DFT results

Ni7GeO12 in P1, No. 1 by r²SCAN+U → mass density 6.08 g/cm3, ΔE vs. competing phases 48 meV/atom
Ga7AsN6 in R3, No. 146 by DD-RSH-CAM with spin-orbit coupling → computed DD-RSH-CAM minimum direct gap minus fundamental gap 0.00 eV
RuP4 in P41212, No. 92, temperature: 600, bands: hse06, carriers: holes, doping: 19 by r²SCAN's bands fitted to HSE06's (with spin-orbit coupling) → E_g of the adopted band structure in HSE06 with spin-orbit interaction 1.51 eV
(11-20)-oriented Rb10Pt9S14 surface in R3m, No. 160 by r2SCAN → surface energy 0.70 J/m^2
β-ZrI2, temperature: 900, bands: hse06, carriers: holes, doping: 19 by strained cells' levels (r²SCAN, without spin-orbit coupling) → deformation potential constant for holes 1.7 eV
Li2PdC6 in R-3m by HSE06 → computed band-gap energy 4.12 eV
Y7In2CN4 in P-3m1, No. 164 by r2SCAN → bulk modulus B 106 GPa
HBO2 in P1 by r²SCANh → net spin moment 0.00 μB per atom
chalcopyrite CdSiAs2 in I-42d, No. 122 by HSEsol → cell volume per atom 23.3 Å^3/atom
Tl2CaTe2 in R-3m by G0W0 with spin-orbit coupling → computed band-gap energy 1.24 eV
Zr6WRe2 in Cmcm, No. 63 by revTPSS → ΔH_f -0.04 eV per atom
ZnBe3Te4 in P-43m, temperature: 300 by Boltzmann equation in PET-MAD, on a structure that the potential relaxed and DFT didn't → isotropic average of the lattice thermal conductivity κ_l at 300 K from MLP-based BTE calculations 26.77 W/m·K, highest principal lattice thermal conductivity at 300 K from the Peierls–Boltzmann equation with a machine-learned force field 26.77 W/m·K, MLIP-BTE phonon thermal conductivity at 300 K, minimised over all directions 26.77 W/m·K, ratio of κ_L along the most conductive direction to that along the least conductive at 300 K (Boltzmann transport, ML interatomic potential) 1.00, mean phonon thermal conductivity κ_ph at 300 K for isotopically pure material (Boltzmann transport, machine-learned force field) 29.76 W/m·K, mean relative phonon linewidth at 300 K (BTE, machine-learning potential) 0.50 %
Sr4PtBi2 in I-42d, No. 122 by r²SCAN+rVV10 → ΔH_f -0.97 eV per atom
HfRh3B in Pm-3m, No. 221 by r2SCAN → bulk modulus B 243 GPa
SnGeSe2 in R3m by r²SCAN+rVV10 → ΔH_f -0.32 eV per atom
Fe2TiO5 in C2/c, No. 15 by r²SCAN+U → G-modulus 89 GPa, modulus of elasticity 233 GPa
Cs3NaW2O6S2 in P-3m1, No. 164 by r2SCAN → cell volume per atom 23.9 Å^3/atom
Fe3Co2NiSi2 in Amm2 by r2SCAN → net spin moment 1.36 μB per atom
Sr3PbS4 in I4/mmm, No. 139 by r²SCAN+rVV10 → bulk modulus B 56 GPa
MnAl3N4 in P-43m, No. 215 by r2SCAN → mass density 3.70 g/cm3, ΔE vs. competing phases 164 meV/atom, E_coh 5.35 eV per atom, total density of states (TDOS) at E_F 0.39 per eV per atom
Sc3SiSe2 in P-3m1 by r2SCAN → ΔH_f -1.50 eV per atom
(0001)-oriented BN surface in P63/mmc, No. 194 by r2SCAN → surface energy 0.06 J/m^2
HfTi2N in Cmmm, spin-orbit: if heavy by the bands' velocities (r²SCAN, with PBEsol's spin-orbit correction) → Drude plasma frequency from r2SCAN, SOC-corrected where applicable 3.55 eV
ordered BeTe0.8S0.2 in I-4, No. 82, carriers: holes by PBEsol, with HSE06's band energies → mobility of holes along the most favourable axis, computed using full matrix elements 340 cm2/V·s, basal-plane hole mobility (tetragonal, trigonal or hexagonal crystal) 340 cm2/V·s, mobility of holes in the c direction for tetragonal, trigonal or hexagonal symmetry 290 cm2/V·s, weighted hole mobility μ(m*_DOS/m_e)^(3/2) 120 cm2/V·s, τ_m (holes) 110 fs, magnitude of the Seebeck coefficient at a hole concentration of 10¹⁸ cm⁻³ in that model 370 uV/K
PdSi64 in P-43m by r2SCAN → G-modulus 63 GPa, modulus of elasticity 156 GPa
Ag2Au2Sn in R-3m, No. 166 by r²SCAN+rVV10 → cell volume per atom 18.6 Å^3/atom
Rb4ZnP2 in R-3m by HSE06 → cell volume per atom 38.9 Å^3/atom
Fe2PdF6 in P42/mnm, No. 136 by r²SCAN+U → net spin moment 0.00 μB per atom
Nd2CoGe2 in C2/m, No. 12 by r2SCAN → ΔH_f -0.70 eV per atom
Pd4CuH4 in I4/m, No. 87 by PBEsol → G-modulus 33 GPa, modulus of elasticity 94 GPa
Li3B3Te2O12 in Ia-3d, No. 230 by r2SCAN → G-modulus 97 GPa, modulus of elasticity 246 GPa
(10-13)-oriented Li2Ti3Pd2AuIn3 surface in P3m1, No. 156 by r2SCAN (remark: may be polar) → surface energy 1.50 J/m^2